{"formula": "ZrPd3", "sg": "I4/mmm, No. 139", "case": "(100) facet, t_film = 4.0 Å", "xc": "GGA-PBEsol", "E_surf [J/m2]": 2.2}
{"formula": "CoCu2Al2", "sg": "I4mm, No. 107", "case": "(110) facet, t_film = 6.3 Å", "xc": "GGA-PBEsol", "E_surf [J/m2]": 1.6}
{"formula": "Na3LaCl6", "sg": "R-3, No. 148", "case": "(11-20) facet, t_film = 3.5 Å", "xc": "PBEsol+D3(BJ)", "remark": "doubtful: it includes the strain energy of another functional's geometry", "E_surf [J/m2]": 0.4}
{"formula": "In2Ga2P3As", "sg": "P3m1, No. 156", "case": "(11-20) facet, t_film = 6.0 Å", "xc": "HISS", "remark": "doubtful: it includes the strain energy of another functional's geometry", "E_surf [J/m2]": 0.7}
{"formula": "Co2ZnSn4", "sg": "R-3m, No. 166", "case": "(10-11) facet, t_film = 10.8 Å", "xc": "HISS", "remark": "doubtful: it includes the strain energy of another functional's geometry", "E_surf [J/m2]": 1.1}
{"formula": "Cs2PbSn2Te4", "sg": "C2/m, No. 12", "case": "(010) facet, t_film = 4.4 Å", "xc": "r²SCAN", "E_surf [J/m2]": 0.2}
{"formula": "CaLa2Pt2", "sg": "P4/mbm, No. 127", "case": "(100) facet, t_film = 11.9 Å", "xc": "GGA-PBEsol", "E_surf [J/m2]": 1.0}
{"formula": "SrGa5", "sg": "P6/mmm, No. 191", "case": "(11-20) facet, t_film = 11.4 Å", "xc": "DFT-LDA", "remark": "doubtful: it includes the strain energy of another functional's geometry", "E_surf [J/m2]": 0.8}
{"formula": "Ti5Se4", "sg": "I4/m, No. 87", "case": "(101) facet, t_film = 6.5 Å", "xc": "HSE", "remark": "doubtful: it includes the strain energy of another functional's geometry", "E_surf [J/m2]": 1.4}
{"formula": "Au6GeBi2", "sg": "P-3m1, No. 164", "case": "(0001) facet, t_film = 11.6 Å", "xc": "r²SCAN", "remark": "doubtful: it includes the strain energy of another functional's geometry", "E_surf [J/m2]": 0.6}
{"formula": "SrMgZnGe2", "sg": "I-4m2", "case": "(100) surface, 6.6 Å film", "xc": "PET-MAD-S 1.6 (machine-learned potential)", "E_surf [J/m2]": 1.0}
{"formula": "PtAu5Ag4", "sg": "P4/mmm, No. 123", "case": "(110) facet, t_film = 8.1 Å", "xc": "N12", "remark": "doubtful: it includes the strain energy of another functional's geometry", "E_surf [J/m2]": 1.1}
{"formula": "Nb5Mo", "sg": "Cmmm, No. 65", "case": "(010) facet, t_film = 13.7 Å", "xc": "r²SCAN", "remark": "doubtful: it includes the strain energy of another functional's geometry", "E_surf [J/m2]": 2.2}
{"formula": "Co3Zn", "sg": "P4/mmm, No. 123", "case": "(110) facet, t_film = 3.6 Å", "xc": "GGA-PBEsol", "E_surf [J/m2]": 2.4}
{"formula": "SnTe2 (tin ditelluride)", "sg": "P-3m1, No. 164", "case": "(0001) facet, t_film = 22.8 Å", "xc": "HSE", "remark": "doubtful: it includes the strain energy of another functional's geometry", "E_surf [J/m2]": 0.0}
{"formula": "Y6RuRh5", "sg": "Cmmm, No. 65", "case": "(010) facet, t_film = 7.2 Å", "xc": "PET-OMat-S (machine-learned potential)", "E_surf [J/m2]": 1.2}
{"formula": "CaHgBr2", "sg": "R-3m, No. 166", "case": "(11-20) facet, t_film = 10.4 Å", "xc": "rev-vdW-DF2", "remark": "doubtful: it includes the strain energy of another functional's geometry", "E_surf [J/m2]": 0.3}
{"formula": "CsClF2", "sg": "Pnnm, No. 58", "case": "(010) facet, t_film = 7.6 Å", "xc": "GGA-PBEsol", "E_surf [J/m2]": 0.1}
{"formula": "BaPdZn2", "sg": "Cmcm, No. 63", "case": "(110) facet, t_film = 11.8 Å", "xc": "HSE", "remark": "doubtful: it includes the strain energy of another functional's geometry", "E_surf [J/m2]": 0.7}
{"formula": "In4AlAs3Sb2", "sg": "Cm, No. 8", "case": "(010) facet, t_film = 4.4 Å", "xc": "r²SCAN+D4", "remark": "doubtful: it includes the strain energy of another functional's geometry", "E_surf [J/m2]": 0.5}
{"formula": "D019 Ti3Sn", "case": "(10-11) facet, t_film = 3.4 Å", "xc": "r²SCAN+SOC", "E_surf [J/m2]": 1.9}
{"formula": "Sc4Au3Sn", "sg": "R-3m, No. 166", "case": "(10-10) facet, t_film = 5.6 Å", "xc": "PET-MAD-S 1.6 (machine-learned potential)", "E_surf [J/m2]": 1.2}
{"formula": "UNi2As2", "sg": "P4/nmm, No. 129", "case": "(100) facet, t_film = 4.1 Å", "xc": "GGA-PBEsol", "E_surf [J/m2]": 1.0}
{"formula": "WAs2", "sg": "Cmc21", "case": "(010) surface, 11.7 Å film", "xc": "GGA-PBEsol", "E_surf [J/m2]": 1.2}
{"formula": "RuRh4Al5", "sg": "P4/mmm", "case": "(101) surface, 5.8 Å film", "xc": "optPBE-vdW", "remark": "doubtful: it includes the strain energy of another functional's geometry", "E_surf [J/m2]": 2.6}
{"formula": "Pt7Cu4", "sg": "P-1, No. 2", "case": "(010) facet, t_film = 4.6 Å", "xc": "r²SCAN+SOC", "remark": "doubtful: it includes the strain energy of another functional's geometry", "E_surf [J/m2]": 2.0}
{"formula": "W6Mo", "sg": "C2/m", "case": "(100) surface, 9.0 Å film", "xc": "EAM (force field)", "E_surf [J/m2]": 3.0}
{"formula": "Cs2RhF4Cl2", "sg": "I4/mmm", "case": "(100) surface, 3.5 Å film", "xc": "r²SCAN", "E_surf [J/m2]": 0.2}
{"formula": "BaAuSbSe3", "sg": "P21/m, No. 11", "case": "(010) facet, t_film = 6.1 Å", "xc": "r²SCAN", "E_surf [J/m2]": 0.4}
{"formula": "AuSnInSe3", "sg": "Cmcm", "case": "(010) surface, 13.9 Å film", "xc": "HSE", "E_surf [J/m2]": 0.2}
{"formula": "SrNiO3 (strontium nickelate)", "sg": "P63mc, No. 186", "case": "(10-10) facet, t_film = 18.5 Å", "xc": "GGA-PBEsol", "E_surf [J/m2]": 0.6}
{"formula": "Tl2ReCl6", "sg": "Fm-3m, No. 225", "case": "(111) facet, t_film = 16.9 Å", "xc": "PET-OMat-S (machine-learned potential)", "remark": "not the ground state", "E_surf [J/m2]": 0.0}